r²SCAN+rVV10 run on Pm-3n Nb3Au(100) on P-1 HfZrO4(001) [baddeleyite (001)] finished: shortest distance across = 2.17 Å, interface dipole = -0.07 eV